{"formula": "NdGaTe2", "sg": "#63", "xc": "HSE06 hybrid DFT", "remark": "4f levels left out", "calculated E_gap [eV]": 0.00}
{"formula": "Sc4TiCo5", "sg": "P4/mmm", "xc": "r²SCAN (on a learned potential's structures, which DFT didn't relax again where its forces were small, with any size correction from that potential's own relaxations)", "hydrogen interstitial migration energy for three-dimensional diffusion [eV]": 0.949}
{"formula": "MgNb2O6", "sg": "#113", "xc": "HSE06 hybrid DFT", "net spin moment [μ_B/atom]": 0.00}
{"formula": "Cu3PSe3S", "sg": "#8", "xc": "r²SCAN+rVV10", "density [g/cm³]": 5.28, "energy above the convex hull of competing phases [meV/atom]": 11, "cohesive energy [eV/atom]": 3.62}